## Ge(100)-(2×1), with one H on each dimer atom, reaction Ge-H* + BCl3 → Ge-Cl* + BHCl2 (ligand's swap with surface hydrogen), 1.28 nm² cell
rev-vdW-DF2//r2SCAN+rVV10 results
remark: not checked against measurements
surface reaction barrier from the adsorbed reactant, E_act: 0.38 eV
transition-state energy relative to the separated reactants: 0.09 eV
ΔE‡_rev (adsorbed products): 0.44 eV
ΔE‡_overall, largest rise from any state to a subsequent one, desorption step included: 0.38 eV

## cubic RuSi (ruthenium monosilicide) in Pm-3m, vacancy-mediated migration of copper, substitutional on the Si site, paired with V_Si
DFT-r2SCAN results
remark: this method missed its lab check; may not be converged with the cell's size
diffusion activation energy at constant vacancy concentration: 2.57 eV

## amorphous form of InGaZnO4, In atom (bonded to 5 O; 3.84 Å from the defect) at an O vacancy with one H 2.3 Å away (charge -1; as H on metal; the missing O was bonded to 1 In and 2 Ga; the metals nearest to the vacant site are Ga at 1.5 Å, Zn at 1.6 Å, Zn at 2.3 Å, Ga at 2.5 Å and Ga at 3.0 Å)
HSE06 on r2SCAN geometries results
remark: such values missed their lab check, which had only other elements; a learned potential made the glass; metals trap two of the electrons, and in HSE06 such forms are almost never as stable as charge +1; the sign means little, as η is near 1
indium-115 quadrupolar coupling C_Q: -137 MHz

## unsaturated bond on a Si atom bonded to three other Si atoms, close to the interface of HfSiO4 on Si(001), 0.6 Å into the Si from interface 1, the upper (001) face of Si against HfSiO4, total charge 0, reaction: Si-H + HF → Si-F + H2
HISS + transition-state theory with a kT/h prefactor results
remark: one path at one site in one model; not checked against measurements
log10(k_forward [s⁻¹]), ZPE included, at 125 °C: -5.2
log10(k_forward [s⁻¹]), ZPE included, at 400 °C: 2.4
log10 of the reverse-reaction rate per second with zero-point vibrational energy correction, 125 °C: -10.1
log10 of the reverse-reaction rate per second with zero-point vibrational energy correction, 400 °C: -0.4

## Ga vacancy near the pseudomorphic Al0.5Ga0.5N/GaN(0001) interface, depth 1.6 Å in GaN, interface 2 = N-polar (000-1) GaN meeting Al0.5Ga0.5N, 4 N nearest neighbours
DFT-HSE06 results
remark: one site in one model
total spin magnetization in charge state -3: 0.00 μB
d(N–N), shortest across the vacancy in the -3 charge state: 3.51 Å

## ZrO2:Sn (Pca2₁, Sn on 6.25% of cation sites), film constrained in plane to the (111) net of the polar phase, biaxially strained by 0%, own lowest-energy orientation, alloy modeled by one Zr30Sn2O64 SQS
DFT-r2SCAN results
remark: not checked against measurements
theoretical band gap (counting any defect levels): 4.21 eV

## trigonal W2C (ditungsten carbide) in P-31m, migration of the cadmium interstitial
DFT-r2SCAN results
remark: not checked against measurements
in-plane migration barrier, (001) plane: 1.26 eV
barrier to long-range 3D migration: 2.97 eV
transition-state solution energy of Cd, highest saddle, vs. elemental bulk Cd: 8.51 eV

## 3C-silicon carbide, migration of the platinum interstitial, path: the lowest for long-range travel, charge +2
DFT-HSE06 results
remark: a rival form or path lies close; not checked against measurements
migration volume (positive if pressure raises the barrier): -4.7 Å3
biaxial strain sensitivity of the activation energy for migration, (001) plane, tension positive, signed minimum over orientations: -119 meV/%
biaxial strain sensitivity of the activation energy for migration, (001) plane, tension positive, signed maximum over orientations: 351 meV/%
(∂Em/∂ε)_min over orientations, uniaxial stress along [110], tension positive: -132 meV/%
(∂Em/∂ε)_max over orientations, uniaxial stress along [110], tension positive: 318 meV/%

## bare (010) surface of NiSi (space group Pnma, b < a and b < c), O atom (bonded to C and Si, and to Ni of the surface) of intact adsorbed Si(OEt)4, θ = 0.44 nm⁻²
RPBE ΔSCF on r2SCAN+rVV10 geometries results
remark: its lab check passed, but had no case like this; the thin slab distorts; the surface is metastable, as it has a lower form
binding energy of the O 1s photoemission line (zero at the Fermi level, calibrated using one measured line): 533.31 eV

## MnCl2(10-14) facet, top Mn atom (originally bonded to 5 Cl) carrying 2 Br (the surface has 2 Cl fewer), 1.58 nm² supercell
r2SCAN+rVV10 results
QTAIM charge of the Mn atom: 1.37 e
total Bader charge of the ligands: -1.30 e
Δz(Mn), outward positive: 0.06 Å
shortest Mn–surface bond length: 2.41 Å
residual coordination number of the Mn atom to the surface: 3

## Si(OEt)4 adsorbed on bare Ta(110), coverage 0.81 per nm², intact
rev-vdW-DF2 results
remark: the same calculation in r2SCAN+rVV10 missed its lab check; at best metastable, as a reacted form is lower in r2SCAN+rVV10
adsorption energy (negative if bound): -2.19 eV

## In(OH)2(H2O)-PH2 + H2O2 reaction in water (In–P bond oxidation, cluster model of InP), multistep oxidation pathway, [etchant] = 1 M, without additional explicit water
ωB97M-V/C-PCM//B3LYP-D4 results
remark: this method missed its lab check; the change with temperature is unreliable; B3LYP-D4 and ωB97M-V disagree, so the saddle may be misplaced; probably too high, as this functional overestimates saddles with a long O-O bond; the metal has fewer neighbors than in many solids, so may react far more easily than its film; the metal may hold too few waters; ωB97M-V's barriers on metals are below measured ones
log10 of the reaction rate per bond in 1/s from the Eyring equation at 80 °C with 1 M etchant: -6.4

## GaN with dual cation substitution by Sr (8.33%) and Ge (8.33%) in the layered-hexagonal (h-BN-type) phase, layers held planar, fully relaxed, single Ga40Sr4Ge4N48 SQS
r2SCAN+rVV10 results
Bader charge of Ga (average): 1.67 e
Bader charge of Sr (average): 1.41 e
Bader charge of Ge (average): 2.08 e
Bader charge of N (average): -1.68 e

## amorphous In-Zn oxide (In:Zn = 1:3), In atom (bonded to 6 O; to 5 O without the defect; 3.58 Å from the defect) at an O vacancy holding two H (charge 0; as two H on metals; the missing O was bonded to 3 In and 1 Zn; nearest metals In at 1.7 Å, Zn at 2.3 Å, In at 2.4 Å, In at 2.7 Å and In at 3.6 Å)
LAK on r2SCAN geometries results
remark: such values missed their lab check, which had only other elements; a learned potential made the glass; the sign means little, as η is near 1
indium-115 quadrupolar coupling C_Q: 226 MHz

## In-Ga-Zn oxide (amorphous, 5:1:6 metal atomic ratio), O atom (bonded to 1 In and 2 Zn; to 2 In and 2 Zn without the defect; 3.30 Å from the defect) at an O vacancy (charge 0; the missing O was bonded to 2 In and 2 Zn; nearest metals In at 1.7 Å, Zn at 1.7 Å, In at 2.4 Å, Zn at 2.7 Å and Zn at 3.1 Å)
LAK on r2SCAN geometries results
remark: such values missed their lab check; a learned potential made the glass
¹⁷O QCC (C_Q): 0.97 MHz

## gas-phase proton-transfer reaction SiH2IOH + H2O → SiH2(OH)2 + HI
transition-state theory with Eckart tunneling on ωB97M-V//ωB97X-D3(BJ) results
remark: this method missed its lab check on rates
log10 rate constant (cm3 molecule-1 s-1, 100 °C, high-P limit): -20.5
log10 rate constant (cm3 molecule-1 s-1, 200 °C, high-P limit): -19.1
log10 rate constant (cm3 molecule-1 s-1, 300 °C, high-P limit): -18.1
log10 rate constant (cm3 molecule-1 s-1, 400 °C, high-P limit): -17.4